crystal & space group & case & theory & result \\
\hline
zincblende cadmium sulfide & F-43m & - & r2SCAN+rVV10 & lattice thermal conductivity in its best direction at 300 K by the Boltzmann equation in r2SCAN 12.83 W/(m K) \\
In4Sb3Se & I-42m & (103) surface & r2SCAN+rVV10 & work function 4.19 eV \\